Computed values

Within HSE06, an Al_Y× center in Al2GaNi4Y (R-3m, no. 166) (cell size N_atoms = 32) (remark: doubtful: the average over energy may be far from the value at the Fermi level itself, and can even change the other way) is found to have a density of states within about 0.4 eV of the Fermi level of 0.357 states/eV per atom.

K2RbFrBr2Cl2 (P2/m, no. 10) was studied in M06-SX (remark: doubtful), where its hole mass (harmonic mean over directions) equals 1.536 m_e.

Within r²SCAN+D3(BJ), a Te_V center in V2Ba3O8 (R-3m, no. 166) (25% Te doping) (remark: doubtful) is found to have a net spin moment of the cell of 0.200 μB and a largest spin moment on one atom of 0.055 μB.

monoclinic ScNa3F6 was studied in LDA (remark: doubtful: it includes the strain energy of another functional's geometry), where its formation energy equals -3.4 eV per atom.

gamma-Si3N4 (Fd-3m) was studied in LDA, where its mean electron effective mass equals 0.38 electron masses. Experimentally, Si3N4 (amorphous) has an electron mass of 0.5 m_e (film, approximate value).

Within r²SCAN, the (010) surface of Li5ReN4 (Pmmn) (6.7 Å film) (remark: doubtful: it includes the strain energy of another functional's geometry) is found to have a surface energy of 1.0 J/m².

Within PBEsol, CsLiHgSe2 (I-4m2) is found to have a theoretical band gap of 0.9 eV.

Within PBEsol, In4CuAu (P4/mmm, no. 123) is found to have a density of states within about 0.4 eV of the Fermi level of 0.312 states/eV per atom.

A neutral Ti vacancy in Cu4TiTe4 (I-42m) (36-atom cell) was studied in r²SCAN (remark: doubtful: the moment doesn't fit the electron count, so bands are partly filled on this k-mesh), where its theoretical widest gap near the Fermi level equals 0.488 eV and its theoretical gap between filled and empty levels equals 0.000 eV.

Within r²SCAN+SOC, a Mo_W center (15-fold site) in CoW3B3 (Cmcm, no. 63) (1 out of 18) is found to have a density of states within about 0.4 eV of the Fermi level of 0.400 states/eV per atom.

A Zn_Hf× center (site 1 of 2) in ZnAuHf4C2 (P-6m2, no. 187) (cell size N_atoms = 32) was studied in r²SCAN, where its mean outward shift of the defect site's first shell of neighbours equals 0.060 Å and its largest shift of a host atom equals 0.141 Å.

Within PBEsol, Ga2Ni8Sb (C2/m, no. 12) (remark: without LO-TO splitting) is found to have a highest zone-center phonon frequency of 269 cm⁻¹.

Sn3Pb2Cd3S8 (Pmm2, no. 25) was studied in SCAN+rVV10 (remark: doubtful: it includes the strain energy of another functional's geometry), where its formation energy equals -0.5 eV per atom.

Within SG4, Ba5SrTa2N6 (Amm2) (remark: doubtful) is found to have a hole mass (harmonic mean over directions) of 1.492 m_e.

the BiLuO4(001) surface (P2/c, no. 13) (10.8 Å thick) was studied in r²SCAN, where its ionization potential equals 7.6 eV.

NbW6 (C2/m) was studied in r²SCAN, where its lattice constant a equals 7.813 Å, its lattice constant b equals 4.505 Å, its lattice constant c equals 6.950 Å, its density equals 17.51 g/cm³, its mean distance to the nearest neighbour equals 2.740 Å and its mean distance from W to its 8 nearest neighbours equals 2.759 Å.

Within PBEsol, a neutral W-on-Y antisite in LiYW2O8 (P2/c) (48-atom cell) (remark: doubtful: differences from other cells or methods may come from unequal k-meshes, smearings or other settings) is found to have a largest spin moment on one atom of 1.083 μB.

ordered Hf0.75Ti0.25N (P4/mmm, no. 123) was studied in PBEsol+DMFT, where its largest lasting moment of a d shell in the paramagnet equals 0.164 μB and its largest instantaneous moment of a d shell equals 1.452 μB.

the Pd4Nb(100) surface (I4/m, no. 87) (12.5 Å thick) was studied in LDA, where its density of states within about 0.2 eV of the Fermi level equals 0.671 states/eV per atom.

Ba2Si3 (Cmcm) was studied in PET-OMat-S (machine-learned potential), where its volume equals 28 Å³ per atom.

Within PET-OMat-S (machine-learned potential), Hf2AgZn2 (P4/mbm) is found to have a lowest optical phonon at the zone centre (negative if imaginary) of 58.61 cm⁻¹.

An Er atom occupying an Ir lattice site in rutile IrO2 (1-in-8 replacement) was studied in PET-OMat-S (machine-learned potential), where its substitution energy equals -6.2 eV.

Within optB86b-vdW+U, Hf substituting for V in Zn3V2O8 (Cmce) (1 in 4) is found to have a largest spin moment on one atom of 0.152 μB.

Within PBEsol, a La_Y center (next to 3 As and 3 Te) in Y3AsTe2 (P-3m1, no. 164) (1 out of 12) is found to have a substitution energy of -0.1 eV.